Computed values

DD-PBE0 on HSE06 geometries run on wurtzite GaN (space group P63mc, hexagonal), Li dopant on a Ga site next to the H interstitial, charge +1, spin 1, about Cs symmetry, nucleus: Ga with 4 N at 1.91 to 1.99 Å and 1 Li at 2.59 Å, 1.99 Å from the atom with the most spin, mean of 2 alike finished: ⁶⁹Ga quadrupolar coupling constant CQ = 23.1 MHz, ∫(ρ↑ − ρ↓) dV over the atom's Voronoi cell = -0.002 electrons